DFT results

Ca16TiSn15O48 in No. 2 was studied in r2SCANh, where its total magnetic moment per atom equals 0.00 μB per atom.

sulvanite-type Cu3VTe4 was studied in r2SCAN+rVV10, where its total magnetic moment per atom equals 0.00 μB per atom.